Simulation summary

Task: estimate the WC result for the (110) surface of tetragonal calcium chromate (I41/amd) (10.4 Å thick) (remark: doubtful).
Answer: calculated Eg^dir 2.209 eV

Task: estimate the r²SCAN result for the (110) surface of tetragonal Ti2Ag (I4/mmm) (12.1 Å thick).
Answer: E_surf 2.06 J/m2

Task: estimate the PBEsol result for a substitutional Au impurity at the Cu site in tetragonal SrCu2As2 (I4/mmm) (substitution level 1/10).
Answer: density of electronic states g(E) within roughly 0.4 eV on either side of the Fermi level 0.351 states/eV per atom

Q: What does PBE+D3(BJ) give for a nanosheet of monoclinic ordered W0.5Mo0.5SSe (Cm) (2-layer stack)?
A: The mean nearest-neighbour distance is 2.446 Å, the thickness d from the bottommost to the topmost atom is 9.652 Å and the average interlayer spacing is 6.258 Å.

Task: estimate the r²SCAN result for the (110) surface of tetragonal ordered Sc0.5Al0.5N (P4/mmm) (12.8 Å thick) (remark: doubtful: it includes the strain energy of another functional's geometry).
Answer: E_surf 1.02 J/m2

Q: What does PBE give for the (11-20) surface of rhombohedral barium hexafluorogermanate (R-3m) (7.5 Å thick)?
A: The electron affinity χ is 3.35 eV.

Task: estimate the PBE result for a substitutional Bi impurity at the Ge site (next to 2 Ge, 2 Ni and 4 Pd) in monoclinic PdNiGeSi (Pm) (substitution level 1/8).
Answer: density of electronic states g(E) within roughly 0.4 eV on either side of the Fermi level 0.316 states/eV per atom

Task: estimate the r²SCAN+rVV10 result for cubic Lu3ScAu4Sn4 (P-43m).
Answer: modulus of rigidity (Hill average) 50.59 GPa, VRH-averaged elastic modulus E 130.0 GPa, maximum zone-centre vibrational frequency of the computational cell 220.1 cm-1, mixing energy relative to ScAuSn and LuAuSn in the F-43m structure 2.184 meV atom⁻¹, Hill-averaged Poisson ratio 0.285 and polycrystalline longitudinal elastic wave velocity vl 3.930 km/s

Task: estimate the r²SCAN result for In substituting for Hg (site 1 of 2) in MgHg4Te5 (F222) (1 in 12) (remark: doubtful: it includes the strain energy of another functional's geometry).
Answer: energy of substitution -0.03 eV

Q: What does r²SCAN give for a substitutional Sn impurity at the Ti site (site 1 of 4) in orthorhombic Ti2CN (Cmmm) (x_Sn = 6.25%)?
A: The length of lattice vector a is 6.102 Å, the b-axis length is 12.23 Å, the unit-cell parameter c is 4.301 Å, the average bond length at the dopant site (6 nearest neighbors) is 2.188 Å and the volumetric strain based on volume per atom is 2.015 %.

Task: estimate the PBEsol+D3(BJ) result for tetragonal BaSrS3 (I41md).
Answer: directionally averaged hole effective mass (harmonic mean) 1.034 m_0, maximum zone-centre vibrational frequency of the computational cell 457.1 cm-1 and mixing energy relative to Ba2S3 and Sr2S3 in the I41md structure 29.02 meV atom⁻¹

Task: estimate the r²SCAN result for cubic ordered Sn0.25Si0.75C (P-43m).
Answer: enthalpy of formation 0.01 eV atom⁻¹